Simulation summary

1. monoclinic HfO2(-111) chlorinated to 2.3 Cl/nm² at terminal sites and 6.9 Cl/nm² at bridging sites, MoF6 adsorbed, simulation cell cross-section 1.31 nm²: ωB97M-V//r²SCAN+rVV10 (remark: not checked against measurements; includes the strain of a crowded layer) molecular adsorption energy (negative if bound) -0.33 eV
2. bare (100) face of TiN, bis(1-dimethylamino-2-propoxo)copper adsorbed, simulation cell cross-section 1.78 nm²: RPBE//r²SCAN+rVV10 (remark: not checked against measurements; the adsorbed molecule has a nearly broken bond) molecular adsorption energy (negative if bound) -1.18 eV
3. α-cristobalite SiO2(101) surface with 4.9 OCH3 groups per nm², MoCl5 adsorbed, simulation cell cross-section 1.63 nm²: optB88-vdW//r²SCAN+rVV10 (remark: not checked against measurements) molecular adsorption energy (negative if bound) -0.89 eV
4. clean W(110) surface, tris(tert-butoxy)(hydroxy)silane adsorbed on a full inhibitor layer of aniline (bound by aniline → C6H6N* + ½ H2; 2.7 per nm²), simulation cell cross-section 1.48 nm²: r²SCAN+rVV10 (remark: not checked against measurements) molecular adsorption energy (negative if bound) -1.13 eV
5. (2×2)-O/Ru(0001) with 1/4 ML of O at hcp sites, MoO2Cl2 adsorbed on a full inhibitor layer of aniline (bound by aniline → C6H6N* + ½ H2; 4.0 per nm²), simulation cell cross-section 1.76 nm²: optB88-vdW//r²SCAN+rVV10 (remark: not checked against measurements) molecular adsorption energy (negative if bound) -0.77 eV
6. clean Cu(111) surface, dicobalt hexacarbonyl tert-butylacetylene adsorbed, simulation cell cross-section 1.48 nm²: r²SCAN+rVV10 (remark: a lower, reacted state exists; the adsorbed molecule has a nearly broken bond) molecular adsorption energy (negative if bound) -1.61 eV
7. amorphous Si3N4 with 4.3 NH2 and 4.3 NH per nm², carrying the product of N-H* + CoCp2 → N-Co(C5H5)* + CpH, H2 adsorbed, simulation cell cross-section 1.16 nm²: HSE06-D3(BJ)//r²SCAN+rVV10 (remark: not checked against measurements; a bond of the adsorbed molecule is much longer than in the gas; includes a rearrangement of the surface; one patch of a glass that a learned potential made; the precursor's own reaction is doubtful; the reference surface relaxed to a lower form; the slab has a lower form) molecular adsorption energy (negative if bound) -0.32 eV
8. hydroxylated rutile SnO2(110), with 4.7 terminal OH and 4.7 bridging OH per nm², MoOCl4 adsorbed, 1.29 nm² cell: optB88-vdW//r²SCAN+rVV10 (remark: not checked against measurements; a lower, reacted state exists; includes a surface proton's move; sensitive to the slab's thickness) molecular adsorption energy (negative if bound) -1.13 eV